First-principles data

compound	space group	system	theory	remark	result
Cs2NaAgF6	Fm-3m	-	SevenNet-0 (machine-learned potential)	without LO-TO splitting	top zone-centre optical mode 387 cm⁻¹
Sc2Cu2Al2InSn	Cmmm	-	HSE06	-	electronic DOS in a window of about ±0.2 eV centered on the Fermi energy 0.361 states/eV per atom; Hill-averaged shear modulus GH 51.29 GPa; Young's modulus (Voigt–Reuss–Hill average) 128.2 GPa; ν_VRH 0.250; polycrystalline longitudinal sound velocity 5.152 km s⁻¹; S-wave velocity of the polycrystalline material 2.974 km s⁻¹
Si2GeSn	P2/m	+1.5% (010) biaxial strain	PET-OMat-S (machine-learned potential)	-	volume per atom 25.3 Å³ per atom
Co3GaAl2In	C2/m	-4.5% (001) biaxial strain	PBEsol	-	total magnetic moment per atom 0.10 μ_B/atom
Mo4NiGaC2	P-6m2	-	SevenNet-0 (machine-learned potential)	-	bulk modulus B0 215 GPa
Hf2Si5C4Ge3	R3m	under 1 GPa	vdW-DF2	-	electronic DOS in a window of about ±0.4 eV centered on the Fermi energy 0.278 states/eV per atom
Zr12In2SnBi	Fm-3	-	PBEsol	-	computed energy band gap 0.00 eV
HfTiIr4Zn2	I-4m2	-	PET-OMat-S (machine-learned potential)	-	formation energy -0.65 eV atom⁻¹
Ni3Cu7	C2/m	+2% (010) biaxial strain	PET-OMat-S (machine-learned potential)	-	volume per atom 11.5 Å³ per atom
Zr2Si	Pnma	-	TPSS	-	electronic DOS in a window of about ±0.4 eV centered on the Fermi energy 0.978 states/eV per atom
BaSr3Ca4Bi4S2	Amm2	-	SevenNet-l3i5 (machine-learned potential)	-	formation energy -1.29 eV atom⁻¹
NiPtO4	P-3m1	-1% uniaxial deformation along [0001]	r²SCAN+rVV10	-	hole effective mass (harmonic mean over directions) 2.473 m_0; E_strain 0.152 meV atom⁻¹; tension-positive uniaxial stress -0.454 GPa
La2FeRhO6	R-3	-	SCAN	-	total magnetic moment per atom 0.50 μ_B/atom
Rh3Pt4	Immm	+2.4% uniaxial strain along [001]	PBEsol	-	electronic DOS in a window of about ±0.2 eV centered on the Fermi energy 1.760 states/eV per atom; E_strain 6.776 meV atom⁻¹; tension-positive uniaxial stress 5.750 GPa
BaLaPd2P2	P-3m1	-1.2% biaxial strain in the (0001) plane	PBEsol	-	volume per atom 21.6 Å³ per atom
Hf2AlC	P6_3/mmc	cell parameters taken from Ta2AlC	PBEsol	-	computed energy band gap 0.00 eV
RuNi2Al3	P-3m1	+1.5% (11-20) biaxial strain	HSEsol	-	computed energy band gap 0.00 eV
Mn2PtCu8	C2/m	-	TM	not the ground state; doubtful: it includes the strain energy of another functional's geometry	formation energy 0.02 eV atom⁻¹
Y3NbO7	Pnma	-	r2SCAN	-	computed min. direct gap 3.489 eV
RbV2S2O	P4/mmm	-	r2SCAN	-	formation energy -1.79 eV atom⁻¹
Ti4N3SO	Cm	+0.8% (001) biaxial strain	PET-OMat-S (machine-learned potential)	-	E_strain 1.722 meV atom⁻¹; average in-plane normal stress (+ tensile, − compressive) 2.803 GPa
Pb5Ge2Sn3	Imm2	-1% biaxial strain in the (010) plane	PET-MAD-S 1.6 (machine-learned potential)	-	volume per atom 35.4 Å³ per atom
NbAg2	Immm	cell parameters taken from NbPt2	LDA+SOC	-	electronic DOS in a window of about ±0.2 eV centered on the Fermi energy 0.716 states/eV per atom; mean magnitude of the group velocity on the Fermi surface 3.697 10⁵ m/s
Sr3Ag2Zn2Sb4	P-3m1	-	r2SCAN	-	volume per atom 28.2 Å³ per atom